Computed values

Compound & Method & Remark & Result \\
\hline
F-43m InAs(110) on Pm-3m UO3(110) & r²SCAN+rVV10 & - & W$_{sep}$ 0.99 J/m²; shortest interfacial contact distance 2.18 angstrom; interface dipole -0.57 eV \\
CoSi on top of Ge(001) & r²SCAN & - & areal energy density of the interface 1.73 J/m² \\
AlSb(100) covered by Sr$_{3}$P$_{4}$(100) & r²SCAN+rVV10 & - & shortest interfacial contact distance 2.37 angstrom; interface dipole -0.49 eV \\
crystalline Ta$_{3}$NbN$_{4}$ gate electrode on a-ZrO$_{2}$, interfacial oxygen 7 nm⁻² & r²SCAN with HSE06 band edges & a learned potential made the glass; doubtful & p-type barrier height 2.961 eV \\
Ag(110)/SrGa$_{4}$O$_{7}$(110) interface & r²SCAN+rVV10 with HSE06 band edges & this method failed a lab check: a barrier's change between two metals on one substrate & n-type barrier height 1.22 eV; p-type barrier height 3.16 eV \\
ML WS$_{2}$ contacted by NiSi$_{2}$(111) & r²SCAN+rVV10 & - & unrelaxed work of adhesion 0.350 J/m²; height of the monolayer above the substrate surface 3.168 angstrom; work function Φ of the contact 4.660 eV; shift of the vacuum level caused by the 2D overlayer -0.049 eV \\
C2/m TiO(001) on P42/mnm SnO2(100) & r²SCAN+rVV10 & this method failed a lab check: work of separation & W$_{sep}$ 3.61 J/m² \\
GaSb(100) covered by Rh$_{2}$P(100) & r²SCAN+rVV10 & - & shortest interfacial contact distance 2.41 angstrom; interface dipole 0.50 eV \\
Bi(0001) coating on La$_{2}$SiO$_{5}$(100) & r²SCAN+rVV10 & this method failed a lab check: a work of adhesion's change between two substrates & W$_{sep}$ 0.43 J/m²; work of adhesion (limited to the metal's work of cohesion) 0.43 J/m²; contact angle θ 68 ° \\
Ni(111) coating on rutile-structured GeO$_{2}$(110) & r²SCAN+rVV10 & - & interfacial spacing d 1.74 angstrom \\
LaScO3/K0.5Ag0.5Ta0.25Nb0.75O3 on K0.5Ag0.5Ta0.25Nb0.75O3(001) & a dielectric-dependent hybrid + SOC & this method failed a lab check: barrier for electrons & conduction band step from the first layer to the second layer -3.046 eV \\
Ca$_{3}$VN$_{3}$(001) covered by LiBr(110) & r²SCAN+rVV10 with HSE06 band edges & - & valence band step from the substrate to the film -2.93 eV; conduction band step from the substrate to the film 1.30 eV \\